First-principles data

Calculations on a free-standing slab model of the (011) surface of polar orthorhombic Pmn2_1 HfO2 containing 5 cation layers (indexed on a 3.4 × 5.1 × 3.8 Å cell, with 1 × (OH⁻ added on the positive face and H⁺ added on the negative face) per 43 Å² cell, faces named by its polarization as cut) with r2SCAN on r2SCAN+rVV10 geometries (remark: not checked against measurements; the film left that phase as it relaxed, and what it became depends on the search) yield a surface excess energy per unit area relative to the parent crystal and gaseous H2O at 0 K, averaged over both sides of 0.917 J m⁻² and a ΔE vs. bulk m-phase (P21/c) and free H2O at 0 K of 373.6 meV per cation.

With DD-PBE0 on HSE06 geometries, we obtain for an As_O center in monoclinic ZrO2 (P21/c) (charge +2, spin 1/2, on the O site with 3 Zr at a mean 2.09 Å, about C1 symmetry, nucleus: Zr with 6 O at 2.03 to 2.34 Å and 1 As at 2.86 Å, 2.86 Å from the atom with the most spin) (remark: this charge is never the stable one) a ⁹¹Zr quadrupole coupling constant CQ of -42.5 MHz and an integrated spin magnetization in the atom's Voronoi volume of 0.100 electrons.